Crystal; Space group; Functional; Formation energy [eV/atom]
Ga2GeLi2S6; Fdd2, no. 43; r²SCAN; -0.9
Co4Si5; P21/m, no. 11; r²SCAN; -0.4
HIO4Zn; Cc, no. 9; r2SCAN+rVV10; -0.9
PbHgMnCl6; P-31c; r2SCAN+U+rVV10; -1.2